## MgZn3O4 in Cm, -0.5% uniaxial strain along [001]
DFT (PBEsol) results
electron effective mass: 0.20 mₑ

## Si5GeN8 in Pm
PBE+D3 results
directional harmonic mean hole mass ⟨1/m_h*⟩⁻¹: 1.056 mₑ